- HfSn3O8 (Pmm2): vdW-DF-cx (remark: doubtful: it includes the strain energy of another functional's geometry) formation energy -2.14 eV/atom
- PtVGeSi (Pm), -3% biaxial strain parallel to (001): PET-OMat-S (machine-learned potential) volume 14.9 Å³/atom
- yttrium fluoride (Pm-3m): GGA-PBEsol shear modulus (Hill average) 30.14 GPa, Young's modulus (Hill average) 80.11 GPa, elastic constant C11 209.7 GPa, elastic constant C12 12.32 GPa, elastic constant C44 9.61 GPa
- TaNbS5 (P2/m): GGA-PBEsol formation energy -0.65 eV/atom
- ordered Zr0.5Hf0.5O2 (P-4m2): MACE-MPA-0+D3(BJ) (machine-learned potential) volume 11.3 Å³/atom
- RbAu3S2 (C2/m): PET-MAD-S 1.6 (machine-learned potential) (remark: without LO-TO splitting) highest zone-center phonon frequency 380 cm-1
- Ca3Ti2SnO9 (Cm): GGA-PBE mean distance from the Ca site to its 8 nearest neighbours 2.591 Å
- stannous chloride, 2D sheet: GGA-PBEsol ionization energy 6.60 eV
- AgIn (P-6m2), +1.5% biaxial strain parallel to (0001): GGA-PBE (remark: doubtful) energy relative to the unstrained cell 2.180 meV/atom
- In3GaSe3S (P3m1), +1.2% biaxial strain parallel to (0001): PBE+D3(BJ) calculated smallest direct gap 0.261 eV
- ZnGeO2 (Cmc21): rev-vdW-DF2 volume 11.9 Å³/atom
- ordered ReS1.5Te0.5 (P3m1), in the W2S3Te lattice: vdW-DF-C09 calculated band gap 0.00 eV